Computed values

1. amorphous SiO2 with 4.1 OH per nm², C atom (in a molecule with no bond to the surface; bonded to 2 O and C) of intact adsorbed acetic acid, coverage 0.69 per nm²: PBEsol ΔSCF on r2SCAN+rVV10 geometries (remark: its lab check passed, but had no case like this; one small patch, and a learned potential made the glass; the surface is metastable, as it has a lower form) core-level C 1s binding energy (from the vacuum level of the adsorbate-free surface, calibrated to one measured line) 295.16 eV